With LAK + Landauer transport, we obtain for C at the Σ3 (111)[1-10] symmetric tilt grain boundary (coherent twin) in fcc Cu (interstitial, 3.01 solute atoms per nm²) (remark: the same calculation in r2SCAN missed its lab check on pure metals' clean boundaries; the solute hardly binds there; the solute's site lies off the boundary plane) a specific resistance added to the clean boundary's of 0.381 fΩ m², a specific resistance of 0.408 fΩ m², a mean electron reflection probability of 31.3 % and a Landauer conductance per area of 0.7658 ×10¹⁵ S/m². With LAK + Landauer transport, we obtain for the bcc Mo Σ9 (114)[1-10] symmetrical tilt grain boundary containing Si (occupying Mo lattice sites, 1.19 solutes per nm²) (remark: the same calculation in r2SCAN missed its lab check on pure metals' clean boundaries) a specific resistance added to the clean boundary's of -0.046 fΩ m², a specific resistance of 0.911 fΩ m², a mean electron reflection probability of 51.9 % and a Landauer conductance per area of 0.5700 ×10¹⁵ S/m². With r²SCAN + Landauer transport, we obtain for Mn at the (11-21)[1-100] symmetric tilt grain boundary in hcp Ru (substituting for Ru, 1.19 solute atoms per nm²) (remark: this method missed its lab check on pure metals' clean boundaries; the functionals differ widely on the added resistance; what a magnetic solute adds depends strongly on the functional; may not be converged) a specific resistance added to the clean boundary's of 0.053 fΩ m², a specific resistance of 0.449 fΩ m², a mean electron reflection probability of 41.3 % and a Landauer conductance per area of 0.9197 ×10¹⁵ S/m². Calculations on the oxygen-containing Σ = 3 (111)[1-10] symmetrical tilt (coherent twin) boundary in face-centred cubic Rh (interstitial solute, areal density 1.33 nm⁻²) with PBEsol + Landauer transport (remark: the same calculation in r2SCAN missed its lab check on pure metals' clean boundaries; the solute hardly binds there; the solute's site lies off the boundary plane; may not be converged) yield a specific resistance added to the clean boundary's of 0.0769 fΩ m², a specific resistance of 0.155 fΩ m², a mean electron reflection probability of 25.4 % and a Landauer conductance per area of 1.642 ×10¹⁵ S/m². Calculations on Al-site Ni at a CsCl-type NiAl asymmetrical GB (Σ75, (3 -4 0)/(2 -11 10), 52.2°) (antisites at 6.5 at./nm² in the lowest-energy distribution found) with LAK + Landauer transport (remark: the same calculation in r2SCAN missed its lab check on pure metals' clean boundaries; includes any change in the boundary's own structure; a lower structure may exist; may depend on the cell's size; may not be converged) yield a specific resistance added to the clean boundary's of 0.168 fΩ m².